Pd2Te [I4/mmm, no. 139] by PET-MAD-S 1.6 (machine-learned potential) → ΔHf -0.23 eV atom⁻¹
SrRu2O6 [P-31m, no. 162] by HSE06 (remark: doubtful: it includes the strain energy of another functional's geometry) → ΔHf -1.33 eV atom⁻¹